Calculated properties

[SevenNet-0 (machine-learned potential)] FeNi6Pt (space group P4/mmm): Hill-averaged shear modulus G_H = 57.38 GPa, polycrystalline Young's modulus (Hill) = 157.8 GPa, elastic stiffness coefficient c11 = 254.7 GPa, elastic stiffness coefficient c12 = 193.1 GPa, elastic stiffness coefficient c13 = 191.9 GPa, elastic stiffness coefficient c33 = 239.9 GPa
[EAM (force field)] Al8MoTi3 (space group Imm2): Hill-averaged shear modulus G_H = 20.96 GPa, polycrystalline Young's modulus (Hill) = 55.87 GPa, ν_H = 0.333, v_L (polycrystal) = 4.763 km/s, aggregate shear-wave velocity V_S = 2.384 km/s, θ_D^el = 309.1 K
[SevenNet-0 (machine-learned potential)] Sn2HfRuO6 (space group C2/m): Hill-averaged shear modulus G_H = 56.99 GPa, polycrystalline Young's modulus (Hill) = 144.8 GPa, ν_H = 0.271, v_L (polycrystal) = 4.838 km/s, aggregate shear-wave velocity V_S = 2.712 km/s, θ_D^el = 380.9 K
[PBE] SrPbCl4 (space group R-3m): Hill-averaged shear modulus G_H = 12.07 GPa, polycrystalline Young's modulus (Hill) = 32.51 GPa, elastic stiffness coefficient c11 = 50.56 GPa, elastic stiffness coefficient c12 = 25.09 GPa, elastic stiffness coefficient c13 = 30.24 GPa
[PET-OMat-S (machine-learned potential)] PbSi (space group F-43m): Hill-averaged shear modulus G_H = 27.62 GPa, polycrystalline Young's modulus (Hill) = 67.34 GPa, elastic stiffness coefficient c11 = 66.50 GPa, elastic stiffness coefficient c12 = 26.68 GPa, elastic stiffness coefficient c44 = 34.39 GPa
[SevenNet-0 (machine-learned potential)] Li2MoO6Sn (space group R-3): Hill-averaged shear modulus G_H = 59.91 GPa, polycrystalline Young's modulus (Hill) = 154.4 GPa, elastic stiffness coefficient c11 = 206.9 GPa, elastic stiffness coefficient c12 = 69.73 GPa, elastic stiffness coefficient c13 = 91.02 GPa, elastic stiffness coefficient c33 = 176.2 GPa
[SevenNet-l3i5 (machine-learned potential)] Ga2S2Se2Zn (space group C2): Hill-averaged shear modulus G_H = 22.24 GPa, polycrystalline Young's modulus (Hill) = 56.28 GPa, ν_H = 0.266, v_L (polycrystal) = 4.009 km/s, aggregate shear-wave velocity V_S = 2.265 km/s, θ_D^el = 262.4 K
[PBEsol] SnSi2Ge3 (space group I-4m2): Hill-averaged shear modulus G_H = 46.43 GPa, polycrystalline Young's modulus (Hill) = 114.1 GPa, elastic stiffness coefficient c11 = 140.1 GPa, elastic stiffness coefficient c12 = 22.73 GPa, elastic stiffness coefficient c13 = 47.22 GPa, elastic stiffness coefficient c33 = 116.7 GPa
[MACE-MPA-0+D3(BJ) (machine-learned potential)] Cu2InO4Sc (space group P-31m): Hill-averaged shear modulus G_H = 34.01 GPa, polycrystalline Young's modulus (Hill) = 93.94 GPa, highest Γ-point phonon frequency of the simulation cell = 705.2 cm-1, energy relative to the ordered P-3m1 structure = 28.52 meV per atom, ν_H = 0.381, v_L (polycrystal) = 5.720 km/s
[SevenNet-0 (machine-learned potential)] AlGaO6Sc2 (space group Cm): Hill-averaged shear modulus G_H = 58.57 GPa, polycrystalline Young's modulus (Hill) = 151.8 GPa, ν_H = 0.296, v_L (polycrystal) = 7.014 km/s, aggregate shear-wave velocity V_S = 3.776 km/s, θ_D^el = 557.3 K
[PBE] CaTiO3 (calcium titanate) (space group Pm-3m): Hill-averaged shear modulus G_H = 103.8 GPa, polycrystalline Young's modulus (Hill) = 260.4 GPa, elastic stiffness coefficient c11 = 334.7 GPa, elastic stiffness coefficient c12 = 97.68 GPa, elastic stiffness coefficient c44 = 95.00 GPa [experimental value: CaTiO3 (perovskite, Pnma): shear modulus = 104 GPa]
[CHGNet 0.3.0 (machine-learned potential)] HfO8V3 (space group C2/m): Hill-averaged shear modulus G_H = 65.51 GPa, polycrystalline Young's modulus (Hill) = 178.4 GPa, ν_H = 0.362, v_L (polycrystal) = 7.192 km/s, aggregate shear-wave velocity V_S = 3.347 km/s, θ_D^el = 506.6 K
[SevenNet-l3i5 (machine-learned potential)] AsBiF12Li2 (space group P-1): Hill-averaged shear modulus G_H = 12.95 GPa, polycrystalline Young's modulus (Hill) = 30.66 GPa
[SevenNet-l3i5 (machine-learned potential)] Fe3Sb (space group Pm-3m): Hill-averaged shear modulus G_H = 37.21 GPa, polycrystalline Young's modulus (Hill) = 102.1 GPa, elastic stiffness coefficient c11 = 186.8 GPa, elastic stiffness coefficient c12 = 106.7 GPa, elastic stiffness coefficient c44 = 35.42 GPa, ν_H = 0.372
[MACE-MPA-0 (machine-learned potential)] Al3O8ScZn2 (space group Cm): Hill-averaged shear modulus G_H = 56.46 GPa, polycrystalline Young's modulus (Hill) = 152.6 GPa
[MACE-MPA-0 (machine-learned potential)] Cd2Pt (space group Fm-3m): Hill-averaged shear modulus G_H = 14.23 GPa, polycrystalline Young's modulus (Hill) = 40.20 GPa, elastic stiffness coefficient c11 = 92.29 GPa, elastic stiffness coefficient c12 = 68.81 GPa, elastic stiffness coefficient c44 = 16.18 GPa
[GFN1-xTB (tight binding)] SiGe (space group Cm): Hill-averaged shear modulus G_H = 40.26 GPa, polycrystalline Young's modulus (Hill) = 103.0 GPa
[MACE-MPA-0 (machine-learned potential)] Co3Cu3Sn2 (space group R-3m): Hill-averaged shear modulus G_H = 33.24 GPa, polycrystalline Young's modulus (Hill) = 92.84 GPa, elastic stiffness coefficient c11 = 241.7 GPa, elastic stiffness coefficient c12 = 106.0 GPa, elastic stiffness coefficient c13 = 93.11 GPa, elastic stiffness coefficient c33 = 278.2 GPa
[PBE+D3(BJ)] Ge2SSe3 (space group P3m1): Hill-averaged shear modulus G_H = 20.06 GPa, polycrystalline Young's modulus (Hill) = 51.26 GPa, elastic stiffness coefficient c11 = 116.2 GPa, elastic stiffness coefficient c12 = 44.93 GPa, elastic stiffness coefficient c13 = 17.01 GPa, elastic stiffness coefficient c33 = 32.89 GPa
[SevenNet-0 (machine-learned potential)] AlGa3InN5 (space group Imm2): Hill-averaged shear modulus G_H = 80.73 GPa, polycrystalline Young's modulus (Hill) = 209.0 GPa, ν_H = 0.294, empirical-model Hv = 12.19 GPa, v_L (polycrystal) = 6.975 km/s, aggregate shear-wave velocity V_S = 3.766 km/s
[PET-OMat-S (machine-learned potential)] C2CrTi (space group R-3m): Hill-averaged shear modulus G_H = 164.8 GPa, polycrystalline Young's modulus (Hill) = 399.1 GPa, elastic stiffness coefficient c11 = 436.5 GPa, elastic stiffness coefficient c12 = 116.4 GPa, elastic stiffness coefficient c13 = 132.6 GPa, elastic stiffness coefficient c33 = 438.0 GPa
[PET-MAD-S 1.6+D3(BJ) (machine-learned potential)] MgCdZn2Se4 (space group Pm): Hill-averaged shear modulus G_H = 21.78 GPa, polycrystalline Young's modulus (Hill) = 57.84 GPa
[SevenNet-0 (machine-learned potential)] Ti3V3GeSi2 (space group P-6): Hill-averaged shear modulus G_H = 51.69 GPa, polycrystalline Young's modulus (Hill) = 140.1 GPa, elastic stiffness coefficient c11 = 246.1 GPa, elastic stiffness coefficient c12 = 140.5 GPa, elastic stiffness coefficient c13 = 132.7 GPa, elastic stiffness coefficient c33 = 174.8 GPa
[SevenNet-0 (machine-learned potential)] cubic tantalum carbide: Hill-averaged shear modulus G_H = 128.3 GPa, polycrystalline Young's modulus (Hill) = 339.3 GPa, energy relative to the P-62m phase = -415.0 meV per atom [experimental value: shear modulus = 220 GPa (B1, 300 K), Young's modulus = 540 GPa]